First-principles data

IrBa$_{5}$Br$_{5}$ in C2/m, No. 12 by r2SCAN+rVV10 shifted to the HSE06 gap -> RI (long-wavelength limit) 2.72, ion-clamped dielectric constant 7.41, index of refraction at 589 nm 2.29, optical anisotropy Δn in the long-wavelength limit 0.478, birefringence at 589 nm 0.184, optical absorption edge at 1 μm⁻¹ (direct transitions only) 0.63 eV
Sr4P2O in P21/m by r2SCAN+rVV10 shifted to the HSE06 gap -> RI (long-wavelength limit) 2.62, ion-clamped dielectric constant 6.89, index of refraction at 589 nm 3.11, optical anisotropy Δn in the long-wavelength limit 0.223, birefringence at 589 nm 0.283, optical absorption edge at 1 μm⁻¹ (direct transitions only) 1.50 eV
Fe$_{2}$NaCsI$_{8}$ in P$\bar{3}$, No. 147 by r2SCAN+U+rVV10 shifted to the HSE06 gap -> RI (long-wavelength limit) 2.09, ion-clamped dielectric constant 4.39, index of refraction at 589 nm 2.37, optical anisotropy Δn in the long-wavelength limit 0.013, birefringence at 589 nm 0.014, optical absorption edge at 1 μm⁻¹ (direct transitions only) 2.42 eV
Li$_{3}$MoP$_{2}$O$_{8}$ in C2/m, No. 12 by r2SCAN+U shifted to the HSE06 gap -> RI (long-wavelength limit) 1.80, ion-clamped dielectric constant 3.23, index of refraction at 589 nm 1.83, optical anisotropy Δn in the long-wavelength limit 0.034, birefringence at 589 nm 0.038, Abbe number 41
BiPm$_{2}$Na$_{3}$Se$_{6}$ in C2/m, No. 12 by r2SCAN+rVV10 shifted to the HSE06 gap -> RI (long-wavelength limit) 2.59, ion-clamped dielectric constant 6.73, index of refraction at 589 nm 2.82, optical anisotropy Δn in the long-wavelength limit 0.161, birefringence at 589 nm 0.222, Abbe number 8.8
BiLiI$_{4}$ in P2/m, No. 10 by r2SCAN+rVV10 shifted to the HSE06 gap -> RI (long-wavelength limit) 2.47, ion-clamped dielectric constant 6.10, index of refraction at 589 nm 2.71, optical anisotropy Δn in the long-wavelength limit 0.092, birefringence at 589 nm 0.138, optical absorption edge at 1 μm⁻¹ (direct transitions only) 2.77 eV
α-platinum dioxide in P6$_{3}$mc, No. 186 by r2SCAN+rVV10 shifted to the HSE06 gap -> RI (long-wavelength limit) 2.64, ion-clamped dielectric constant 6.94, index of refraction at 589 nm 2.78, optical anisotropy Δn in the long-wavelength limit 0.630, birefringence at 589 nm 0.714, Abbe number 15
CrPdO$_{4}$ in Cmmm, No. 65 by r2SCAN shifted to the HSE06 gap -> RI (long-wavelength limit) 3.21, ion-clamped dielectric constant 10.3, index of refraction at 589 nm 3.84, optical anisotropy Δn in the long-wavelength limit 0.431, birefringence at 589 nm 0.758, optical absorption edge at 1 μm⁻¹ (direct transitions only) 1.88 eV
Cl6 H8 N2 Pt1 in No. 225 by r2SCAN+rVV10 shifted to the HSE06 gap -> RI (long-wavelength limit) 1.94, ion-clamped dielectric constant 3.77, index of refraction at 589 nm 2.02, Abbe number 17, optical absorption edge at 1 μm⁻¹ (direct transitions only) 3.54 eV, calculated absorption onset energy minus bandgap 0.52 eV; vs measured: refractive index = 1.8 (cubic, at 589 nm)
SrGeN$_{2}$ in C2/c, No. 15 by r2SCAN shifted to the HSE06 gap -> RI (long-wavelength limit) 2.21, ion-clamped dielectric constant 4.89, index of refraction at 589 nm 2.28, optical anisotropy Δn in the long-wavelength limit 0.028, birefringence at 589 nm 0.029, Abbe number 26
Cs2Mn(CO3)2 in R-3m by r2SCAN+U shifted to the HSE06 gap -> RI (long-wavelength limit) 1.67, ion-clamped dielectric constant 2.80, index of refraction at 589 nm 1.69, optical anisotropy Δn in the long-wavelength limit 0.147, birefringence at 589 nm 0.156, Abbe number 53
UTl$_{2}$NaSe$_{4}$ in P2/m, No. 10 by r2SCAN+rVV10 shifted to the HSE06 gap -> RI (long-wavelength limit) 2.85, ion-clamped dielectric constant 8.13, index of refraction at 589 nm 3.37, optical anisotropy Δn in the long-wavelength limit 0.470, birefringence at 589 nm 0.553, optical absorption edge at 1 μm⁻¹ (direct transitions only) 1.45 eV
RhCs$_{3}$H$_{6}$ in Fm$\bar{3}$m, No. 225 by r2SCAN shifted to the HSE06 gap -> RI (long-wavelength limit) 1.87, ion-clamped dielectric constant 3.51, index of refraction at 589 nm 1.92, Abbe number 24, optical absorption edge at 1 μm⁻¹ (direct transitions only) 4.87 eV, calculated absorption onset energy minus bandgap 0.58 eV
aluminum selenide (Al$_{2}$Se$_{3}$) in Cc, No. 9 by r2SCAN shifted to the HSE06 gap -> RI (long-wavelength limit) 2.34, ion-clamped dielectric constant 5.48, index of refraction at 589 nm 2.46, optical anisotropy Δn in the long-wavelength limit 0.034, birefringence at 589 nm 0.038, Abbe number 15
SnMgY$_{2}$O$_{6}$ in R3, No. 146 by r2SCAN shifted to the HSE06 gap -> RI (long-wavelength limit) 1.90, ion-clamped dielectric constant 3.60, index of refraction at 589 nm 1.93, optical anisotropy Δn in the long-wavelength limit 0.041, birefringence at 589 nm 0.042, Abbe number 45
C32H28N10O4S2 in P-1 by r2SCAN+rVV10 shifted to the HSE06 gap -> RI (long-wavelength limit) 1.84, ion-clamped dielectric constant 3.37, index of refraction at 589 nm 1.91, optical anisotropy Δn in the long-wavelength limit 0.288, birefringence at 589 nm 0.334, Abbe number 14
ScRbCs$_{2}$Br$_{6}$ in Pmmn, No. 59 by r2SCAN+rVV10 shifted to the HSE06 gap -> RI (long-wavelength limit) 1.71, ion-clamped dielectric constant 2.91, index of refraction at 589 nm 1.74, optical anisotropy Δn in the long-wavelength limit 0.003, birefringence at 589 nm 0.004, Abbe number 28
CdAgBr$_{3}$ in P2$_{1}$/m, No. 11 by r2SCAN+rVV10 shifted to the HSE06 gap -> RI (long-wavelength limit) 2.07, ion-clamped dielectric constant 4.30, index of refraction at 589 nm 2.15, optical anisotropy Δn in the long-wavelength limit 0.033, birefringence at 589 nm 0.041, Abbe number 19
VPbKBr$_{6}$ in P$\bar{3}$1c, No. 163 by r2SCAN+U+rVV10 shifted to the HSE06 gap -> RI (long-wavelength limit) 1.97, ion-clamped dielectric constant 3.87, index of refraction at 589 nm 2.14, optical anisotropy Δn in the long-wavelength limit 0.103, birefringence at 589 nm 0.227, optical absorption edge at 1 μm⁻¹ (direct transitions only) 2.26 eV
LiScPdSn in F-43m by r2SCAN shifted to the HSE06 gap -> RI (long-wavelength limit) 4.31, ion-clamped dielectric constant 18.6, index of refraction at 589 nm 4.46, optical absorption edge at 1 μm⁻¹ (direct transitions only) 1.17 eV, calculated absorption onset energy minus bandgap 0.57 eV, optical absorption edge at 10 μm⁻¹ (direct transitions only) 1.19 eV
Mg$_{6}$SiO$_{8}$ in Fm$\bar{3}$m, No. 225 by r2SCAN shifted to the HSE06 gap -> RI (long-wavelength limit) 1.66, ion-clamped dielectric constant 2.76, index of refraction at 589 nm 1.67, Abbe number 75, optical absorption edge at 1 μm⁻¹ (direct transitions only) 6.86 eV, calculated absorption onset energy minus bandgap 0.02 eV
AlLiPo$_{2}$ in I$\bar{4}$2d, No. 122 by r2SCAN+rVV10 shifted to the HSE06 gap -> RI (long-wavelength limit) 2.66, ion-clamped dielectric constant 7.08, index of refraction at 589 nm 3.05, optical anisotropy Δn in the long-wavelength limit 0.026, birefringence at 589 nm 0.131, optical absorption edge at 1 μm⁻¹ (direct transitions only) 2.22 eV
C$_{14}$H$_{24}$Cu$_{2}$O$_{18}$ in P$\bar{1}$, No. 2 by r2SCAN+rVV10 shifted to the HSE06 gap -> RI (long-wavelength limit) 1.68, ion-clamped dielectric constant 2.82, index of refraction at 589 nm 1.71, optical anisotropy Δn in the long-wavelength limit 0.230, birefringence at 589 nm 0.265, Abbe number 26
BiNa$_{2}$RbCl$_{6}$ in R3, No. 146 by r2SCAN shifted to the HSE06 gap+SOC -> RI (long-wavelength limit) 1.80, ion-clamped dielectric constant 3.25, index of refraction at 589 nm 1.87, optical anisotropy Δn in the long-wavelength limit 0.012, birefringence at 589 nm 0.016, Abbe number 17